Simulation summary

Calculations on an In atom (bonded to 6 O; 3.73 Å from the defect) at interstitial H (charge -1; as H on metal; nearest metals Zn at 1.9 Å, In at 1.9 Å, Zn at 2.1 Å, Zn at 2.2 Å and In at 3.4 Å) in amorphous In-Ga-Zn oxide (In:Ga:Zn = 2:1:3) with r²SCAN (remark: not checked against measurements; a learned potential made the glass; usually not the lowest form at this charge; includes a lasting rearrangement of the glass; without the cell's charged background, about 0.2 eV higher per unit of positive charge; with the core hole its sign may differ) yield an initial-state In 1s core-level binding energy shift relative to the In average in the defect-free film of -0.01 eV and an initial-state In 1s core-level binding energy shift relative to the same atom in the defect-free structure of -0.14 eV.
Calculations on an In atom (bonded to 5 O; to 6 O without the defect; 2.81 Å from the defect) at an O vacancy holding one H (charge +1; as H on metal; the missing O was bonded to 4 In; nearest metals In at 2.0 Å, In at 2.3 Å, In at 2.4 Å, In at 2.8 Å and In at 4.0 Å) in a-In2O3 with r²SCAN (remark: not checked against measurements; a learned potential made the glass; without the cell's charged background, about 0.2 eV higher per unit of positive charge; with the core hole its sign may differ) yield an initial-state In 1s core-level binding energy shift relative to the In average in the defect-free film of 0.05 eV and an initial-state In 1s core-level binding energy shift relative to the same atom in the defect-free structure of 0.08 eV.